{"formula": "p(2×1)-O/Mo(110) (0.5 ML, threefold hollow)", "case": "surface O atom (bonded to 3 Mo, and to Ta of the adsorbate; 0.1 Å above the adsorbate-free surface's top heavy atom; one of 2 alike) beside reacted TaCl5 (split into Cl4Ta (on Mo and O) and Cl (on Mo)), adsorption density 0.89 nm⁻²", "xc": "r2SCAN+rVV10", "remark": "other products may be lower", "distance from O to its nearest bonded Mo neighbour [Å]": 2.04, "length of the longest oxygen–molybdenum bond [Å]": 2.19, "O–Ta(ads) bond length [Å]": 2.00}